First-principles data

When a neutral Ar interstitial in BaPtAs2O8 [C2/m] (36-atom cell, from the pure elements) is calculated with r2SCAN+D3(BJ), the formation energy E_f is 1.92 eV. We ran optB88-vdW on the (001) surface of RuRh5Al6 [Immm] (18.9 Å film) and found that its density of states within about 0.2 eV of the Fermi energy is 0.275 states/eV per atom. When rhombohedral VSnO2 [R-3m] is calculated with r2SCAN meta-GGA, the density of states within about 0.4 eV of the Fermi energy is 0.414 states/eV per atom, the near-EF spin polarization is 78.42 % and the maximum site-projected spin moment is 1.660 μB. When monoclinic BaCa4Se5 [C2/m] is calculated with M08-SO, the calculated band gap is 4.68 eV. When Ca2CrSbO6 [P21/c] is calculated with r2SCAN meta-GGA, the volume per atom is 11.5 A^3/atom. We ran r2SCAN+SOC on monoclinic Sn5BiSe6 [C2/m] and found that its density of states within about 0.4 eV of the Fermi energy is 0.243 states/eV per atom. We ran DFT (PBEsol) on the point defect As_Si (site 1 of 2) in tetragonal Hf5Si4 [P4_12_12] (substitution level 1/16) and found that its density of states within about 0.4 eV of the Fermi energy is 0.480 states/eV per atom. We ran r2SCAN meta-GGA on tetragonal TaTiMo2Al12 [I4/mmm] and found that its a is 5.377 Å and its c-axis lattice parameter is 16.81 Å. We ran rev-vdW-DF2 on the point defect As_Se (next to 2 Pt and 1 Zr) in monoclinic HfZr2PtSe8 [P2/m] (substitution level 1/16) and found that its calculated HOMO-LUMO gap is 0.000 eV. When tetragonal Li2BaGeO4 [I-42m] is calculated with HISS+SOC, the calculated band gap is 6.55 eV. We ran N12 on the (010) surface of SnGeSeTe [Cc] (12.6 Å film) and found that its calculated smallest direct gap is 0.599 eV. We ran PET-MAD-S 1.6 (machine-learned potential) on a neutral S vacancy (site 2 of 5) in Hf2Zr2S5Te3 [P1] (24-atom cell, from the pure elements) (remark: doubtful: it includes the strain energy of another functional's geometry) and found that its formation energy E_f is 3.91 eV.